Computed values

When the second intermediate in the aqueous cleavage of the Ga-N bond of Ga(OH)2(H2O)-NHGa(OH)2(H2O) (a cluster model of GaN) by oxalic acid (3 further explicit waters, etchant at 1 mol/L, a path on which the metal first binds the new group; at this point: with the bond whole and a new group other than water on the metal) is calculated with ωB97M-V/SMD//B3LYP-D4, the Ga–N(leaving group) Wiberg bond index is 0.50. When the second TS of F⁻-induced Ga–N bond scission in aqueous GaF₂(H₂O)-NHGa(OH)₂(H₂O) (a molecular model of GaN) (3 further explicit waters, etchant at 1 mol/L, a path on which the metal first binds the new group; at this point: Ga-N breaks) is calculated with ωB97M-V/SMD//B3LYP-D4, the Ga–N(leaving group) Wiberg bond index is 0.10, the intrinsic atomic orbital (IAO) charge on the Ga center is 1.45 e and the IAO-derived partial atomic charge on the N being displaced is -0.99 e.